At the transition-state theory on RPBE//r2SCAN+rVV10 level, the reaction O-H* + InMe3 → O-InMe2* + CH4 (first ligand exchange) on hydroxylated monoclinic HfO2(-111) with 2.3 singly coordinated (terminal) OH, 2.3 bridging OH and 2.3 H2O per nm² (1.31 nm² cell) (remark: r2SCAN+rVV10 missed its lab check on barriers) shows a log10 of the number of barrier crossings per second per free site from the gas at 1 Torr, 100 °C of -11.4, a log10 of the number of barrier crossings per second per free site from the gas at 1 Torr, 200 °C of -9.1, a log10 of the number of barrier crossings per second per free site from the gas at 1 Torr, 300 °C of -7.6 and a log10 of the number of barrier crossings per second per free site from the gas at 1 Torr, 400 °C of -6.5.
At the rev-vdW-DF2//r2SCAN+rVV10 level, the reaction C2H5* + H* → C2H6(g) (recombinative desorption) at an adatom and the nearest rest atom (N-C2H5 and In-H) on N-adatom-decorated InN(0001)-(2×2) covered with H apart from the reacting site (1.30 nm² cell) (remark: not checked against measurements) shows a reaction energy to the adsorbed products, before desorption of 1.32 eV.
At the RPBE on rescaled r2SCAN geometries level, a free-standing wire, 1.15 nm across and running along [2-1-10], of Ni2Al3 (P-3m1, #164) (31 atoms per repeat, as Al19Ni12, 300 K, current along the wire) (remark: not checked against measurements) shows a Sharvin conductance of 6.16 G₀, a Sharvin conductance per unit area of 0.441 ×10¹⁵ S/m², a ratio of ballistic conductance per cross-sectional area to that of the bulk of 0.767 and a σ/σ_bulk (same constant τ) of 0.503.
According to PBEsol, the band of the O-H stretch of weakly hydrogen-bonded OH bonded to Si (the higher in wavenumber of 2 such; 2 modes per cell) at the reacting site before the step O-H* + BCl3 → O-BCl2* + HCl on alpha-cristobalite SiO2 (101) surface carrying 4.9 × 10¹⁴ single silanols/cm² (1.6 nm² cell) (remark: such values missed their lab check in r2SCAN+rVV10) has an intensity-weighted band center in the harmonic approximation of 3588 1/cm.
According to PBEsol on HSE06 geometries, a complex of interstitial hydrogen and carbon incorporated on the nitrogen sublattice in boron nitride (BN) (F-43m, #216) (charge -1, spin 1/2, about Cs symmetry, nucleus: B with 1 C at 1.56 Å and 3 N at 1.58 to 1.59 Å, 2.16 Å from the atom with the most spin) (remark: this charge is never the stable one) has an a_iso(¹¹B) of 21.9 MHz, an A_dip(¹¹B) (A∥ = A_iso + 2A_dip) of 1.40 MHz, a ¹¹B nuclear quadrupole coupling eQV_zz/h of -1.37 MHz and a N↑ − N↓ in the atom's Voronoi cell of 0.033 electrons.
According to RPBE ΔSCF on r2SCAN+rVV10 geometries, a Cl atom (in ClH2Si; bonded to Si) of the adsorbed product of the step SiH2Cl2 → SiH2Cl* + Cl* on bare Cu(100) (coverage 0.99 per nm²) (remark: not checked against measurements; the product may have lower forms) has a Cl 2p3/2 binding energy shift relative to Cl bonded to Si in gas-phase SiH2Cl2 (work function of the adsorbate-free surface added) of -2.98 eV.
According to DLPNO-CCSD(T)/CBS//B3LYP-D4 plus ωB97M-V/SMD solvation, aqueous-phase Si–N bond cleavage by H2O in the silicon nitride model cluster SiF3-NHSiH3 (4 further explicit waters, in pure water, associative path) (remark: this method missed its lab check; no saddle was found, so a constrained structure stands in for it) has a Gibbs free energy change at 25 °C from the separated reactants to transition state 1 (Si-O bond-forming step) of 30.5 kJ/mol and a Gibbs free energy of the fourth transition state (Si-N bond cleavage) relative to the separated reactants at 25 °C of 4.3 kJ/mol.
At the r2SCAN level, Rh at the coincidence-site interface joining Mo(001) to TiN(001) (one solute atom per 0.79 nm², matched at 8:9 surface cells, rotated by 45°, TiN strained by -0.7% and -0.7%) (remark: this method missed its lab check; an idealized interface, with no sites tried inside the TiN) shows a Rice-Wang strengthening energy per solute atom (positive = strengthening, negative = embrittling), solute remaining on the Mo surface of 1.02 eV and a change in the Griffith work of interfacial separation due to the solute (solute on the Mo fracture surface) of 0.21 J/m2.
According to HSE06 on r2SCAN geometries, an O atom (bonded to 1 In and 2 Ga; to 2 In and 2 Ga without the defect; 3.26 Å from the defect) at interstitial H (charge -1; as a hydroxyl; nearest metals Ga at 2.5 Å, In at 2.6 Å, Ga at 2.8 Å, In at 2.9 Å and Ga at 2.9 Å) in amorphous In-Ga oxide (In:Ga = 1:2) (remark: such values missed their lab check; a learned potential made the glass; metals trap two of the electrons, and in HSE06 such forms are almost never as stable as charge +1; includes a lasting rearrangement of the glass) has a C_Q(¹⁷O) of 4.23 MHz.
According to r2SCAN ΔSCF on r2SCAN+rVV10 geometries, a Cl atom (bonded to 3 Rh of the surface) of the adsorbed product of the step SiCl4 → SiCl3* + Cl* on bare Rh(111) (coverage 1.01 per nm²) (remark: not checked against measurements; the product may have lower forms) has a Cl 2p3/2 binding energy shift relative to Cl bonded to Si in gas-phase SiCl4 (work function of the adsorbate-free surface added) of -3.02 eV, a Cl 2p3/2 BE shift, initial-state part (adsorbate-free surface WF added, reference: Cl bonded to Si in gas-phase SiCl4) of 0.55 eV and a Cl 2p3/2 BE shift due to final-state effects, referenced to Cl bound to Si in SiCl4 vapor (WF of the adsorbate-free surface added to the BE) of -3.57 eV.
At the r2SCAN with HSE06 band edges level, tungsten incorporated on the beryllium sublattice in wurtzite beryllia (P63mc, #186) (in the growth that favours it most, with chemical potentials relative to the elements of 0 eV for W and -2.8 eV for Be) (remark: not checked against measurements) shows a ΔEf(q = +1) with the Fermi energy at the VBM of 2.91 eV, a ΔEf(q = 0) with the Fermi energy at the VBM of 8.69 eV, a ΔEf(q = -1) with the Fermi energy at the VBM of 15.83 eV, a ΔEf(q = -2) with the Fermi energy at the VBM of 23.70 eV and a formation energy for EF in the middle of the band gap of 7.69 eV.
According to r2SCAN+rVV10, the band of the symmetric Si-Cl stretch of Cl bonded to Si (one mode per cell) at the reacting site after the step SiHCl3(g) → SiHCl2* + Cl* (at two bonded surface atoms (bare Ge and bare Ge)) on otherwise H-terminated Si(110) (1.3 nm² cell) (remark: not checked against measurements; the product may have lower forms) has an IR intensity per cell with the field normal to the surface of 39 km/mol.
According to r2SCAN, a free-standing wire, 0.45 nm across and running along [001], of diplatinum silicide (Pt2Si) (I4/mmm, #139) (6 atoms per repeat, as Pt4Si2) (remark: this method missed its lab check on elements' work functions; partly reconstructed from the ideal cut; counted from a Fermi level inside its gap) has a WF of 4.52 eV.
At the HSE06 on r2SCAN geometries level, a metal with a share of the trapped electrons at an O vacancy (charge 0) in amorphous Ga2O3 (remark: such values missed their lab check; a learned potential made the glass; some sites include a lasting rearrangement of the glass) shows a ⁷¹Ga QCC magnitude (C_Q), avg. of 62 sites where the metal is Ga of 22.9 MHz, a magnitude of the weakest ⁷¹Ga NMR quadrupolar coupling C_Q among 62 such Ga sites of 5.7 MHz, a largest absolute ⁷¹Ga NQCC (C_Q) across 62 sites where that atom is Ga of 36.4 MHz, a 1σ spread in the absolute ⁷¹Ga quadrupole coupling constant C_Q across 62 sites where the atom is Ga of 6.7 MHz, a mean absolute quadrupolar coupling constant C_Q (e²qQ/h) of ⁷¹Ga over the 41 sites with 3 O neighbours of 24.6 MHz and a mean absolute quadrupolar coupling constant C_Q (e²qQ/h) of ⁷¹Ga over the 19 sites with 4 O neighbours of 20.7 MHz.
At the PBEsol on r2SCAN+rVV10 geometries level, a metal-ferroelectric-metal stack of (111)-oriented Pca2_1 Hf0.5Zr0.5O2 and Ir(111) electrodes at zero bias (6 cation planes thick, ordered alloy, fcc Ir strained to fit the film, abrupt single-domain model, polarization counted from cubic fluorite, polarized from bottom to top, with one O vacancy just under cation plane 2 from the bottom (by its place in the cubic fluorite), on a site that is fourfold in the bulk, one per 45 Å², neutral cell) (remark: not checked against measurements; includes a local reversal of the film's polarization) shows a vacancy formation energy E_f (O2 reference at 0 K, no correction) of 4.04 eV.
According to B3LYP-D4/C-PCM, the TS of H3O⁺-assisted aqueous acid hydrolysis of the Zr–O bond in the Zr(OH)3–OZr(OH)3 cluster model of ZrO2 (no further explicit waters, etchant at 1 mol/L, hydrolysis; at this point: Zr-O breaks) has a Zr–O_LG distance (LG: leaving group) of 3.348 Å and a magnitude of the imaginary frequency ν‡ of 92 1/cm.